When the first transition state in the aqueous cleavage of the Si-C bond of SiF3-CH2CH2SiH3 (a cluster model of SiC or SiCO) by F⁻ (3 further explicit waters, etchant at 1 mol/L, associative path; at this point: Si-F forms and Si-O forms) is calculated with ωB97M-V/SMD//B3LYP-D4, the Si-C Wiberg bond order (bond to the leaving group) is 0.76, the net atomic charge of the silicon centre from intrinsic atomic orbitals is 1.93 e and the intrinsic atomic orbital (IAO) charge of the departing carbon is -0.74 e.
When the second transition state in the aqueous cleavage of the Si-C bond of SiF3-CH2OH (a cluster model of a low-k film, as made or after a plasma) by OH⁻ (3 further explicit waters, etchant at 1 mol/L, associative path; at this point: Si-O forms, Si-C breaks and H transfer) is calculated with ωB97M-V/SMD//B3LYP-D4, the Si-C Wiberg bond order (bond to the leaving group) is 0.32, the net atomic charge of the silicon centre from intrinsic atomic orbitals is 1.93 e, the intrinsic atomic orbital (IAO) charge of the departing carbon is -0.46 e and the Wiberg bond order of the Si–O bond being formed is 0.43.
When the first intermediate in the aqueous cleavage of the Si-C bond of SiF3-CH2NH2 (a cluster model of a low-k film, as made or after a plasma) by water (3 further explicit waters, in pure water, associative path; at this point: adduct) is calculated with ωB97M-V/SMD//B3LYP-D4, the Si-C Wiberg bond order (bond to the leaving group) is 0.71, the net atomic charge of the silicon centre from intrinsic atomic orbitals is 1.93 e, the intrinsic atomic orbital (IAO) charge of the departing carbon is -0.60 e and the WBI of the newly formed Si–O bond is 0.70.
When the first transition state in the aqueous cleavage of the Si-C bond of Si(OH)3-CF3 (a cluster model of a low-k film, as made or after a plasma) by water (3 further explicit waters, in pure water, associative path; at this point: Si-O forms) is calculated with ωB97M-V/SMD//B3LYP-D4, the Si-C Wiberg bond order (bond to the leaving group) is 0.66, the net atomic charge of the silicon centre from intrinsic atomic orbitals is 1.75 e, the intrinsic atomic orbital (IAO) charge of the departing carbon is 0.57 e and the Wiberg bond order of the Si–O bond being formed is 0.18.
When the first transition state in the aqueous cleavage of the Si-C bond of SiF3-CH2OH (a cluster model of a low-k film, as made or after a plasma) by acid hydrolysis with H3O⁺ (3 further explicit waters, etchant at 1 mol/L, associative path; at this point: Si-O forms and 2 H transfers) is calculated with ωB97M-V/SMD//B3LYP-D4, the Si-C Wiberg bond order (bond to the leaving group) is 0.74, the net atomic charge of the silicon centre from intrinsic atomic orbitals is 1.94 e, the intrinsic atomic orbital (IAO) charge of the departing carbon is -0.50 e and the Wiberg bond order of the Si–O bond being formed is 0.40.
When the intermediate in the aqueous cleavage of the Si-C bond of Si(OH)2-CH2 in the ring Si(OH)2CH2(SiH2CH2)2 (a cluster model of SiC or SiCO) by HF2⁻ (3 further explicit waters, etchant at 1 mol/L, associative path; at this point: adduct) is calculated with ωB97M-V/SMD//B3LYP-D4, the Si-C Wiberg bond order (bond to the leaving group) is 0.77, the net atomic charge of the silicon centre from intrinsic atomic orbitals is 1.70 e, the intrinsic atomic orbital (IAO) charge of the departing carbon is -1.10 e and the WBI of the newly formed Si–F bond is 0.43.
When the first transition state in the aqueous cleavage of the Si-C bond of SiF3-CH2Si(OH)3 (a cluster model of SiC or SiCO) by HF (3 further explicit waters, etchant at 1 mol/L, associative path; at this point: Si-F forms and H transfer) is calculated with ωB97M-V/SMD//B3LYP-D4, the Si-C Wiberg bond order (bond to the leaving group) is 0.81, the net atomic charge of the silicon centre from intrinsic atomic orbitals is 1.98 e, the intrinsic atomic orbital (IAO) charge of the departing carbon is -1.20 e and the Wiberg bond order of the Si–F bond being formed is 0.17.
When the intermediate in the aqueous cleavage of the Si-C bond of Si(OSiH3)2(OH)-CH3 (a cluster model of a low-k organosilicate) by OH⁻ with N(CH3)4⁺ (3 further explicit waters, etchant at 1 mol/L, its parts already together, associative path; at this point: adduct) is calculated with ωB97M-V/SMD//B3LYP-D4, the Si-C Wiberg bond order (bond to the leaving group) is 0.77, the net atomic charge of the silicon centre from intrinsic atomic orbitals is 1.75 e and the intrinsic atomic orbital (IAO) charge of the departing carbon is -0.91 e.
When the intermediate in the aqueous cleavage of the Si-C bond of SiF3-CH2Si(OH)3 (a cluster model of SiC or SiCO) by OH⁻ (3 further explicit waters, etchant at 1 mol/L, associative path; at this point: adduct) is calculated with ωB97M-V/SMD//B3LYP-D4, the Si-C Wiberg bond order (bond to the leaving group) is 0.68, the net atomic charge of the silicon centre from intrinsic atomic orbitals is 1.85 e and the intrinsic atomic orbital (IAO) charge of the departing carbon is -1.18 e.
When the second transition state in the aqueous cleavage of the Si-C bond of Si(OH)2F-CH3 (a cluster model of a low-k organosilicate) by water (helped by ethylenediamine) (3 further explicit waters, etchant at 1 mol/L, associative path; at this point: Si-C breaks and 2 H transfers) is calculated with ωB97M-V/SMD//B3LYP-D4, the Si-C Wiberg bond order (bond to the leaving group) is 0.20, the net atomic charge of the silicon centre from intrinsic atomic orbitals is 1.92 e and the intrinsic atomic orbital (IAO) charge of the departing carbon is -1.00 e.
When the intermediate in the aqueous cleavage of the Si-C bond of Si(OH)3-CH3 (a cluster model of a low-k organosilicate) by acid hydrolysis with H3O⁺ (no further explicit waters, etchant at 1 mol/L, direct path with no adduct; at this point: with the bond whole) is calculated with ωB97M-V/SMD//B3LYP-D4, the Si-C Wiberg bond order (bond to the leaving group) is 0.14, the net atomic charge of the silicon centre from intrinsic atomic orbitals is 2.01 e and the intrinsic atomic orbital (IAO) charge of the departing carbon is -0.65 e.
We ran ωB97M-V/SMD//B3LYP-D4 on the second transition state in the aqueous cleavage of the Si-C bond of SiF3-C2H5 (a cluster model of a low-k film, as made or after a plasma) by water (3 further explicit waters, in pure water, associative path; at this point: Si-C breaks and 2 H transfers) and found that its Si-C Wiberg bond order (bond to the leaving group) is 0.45, its net atomic charge of the silicon centre from intrinsic atomic orbitals is 1.96 e and its intrinsic atomic orbital (IAO) charge of the departing carbon is -0.70 e.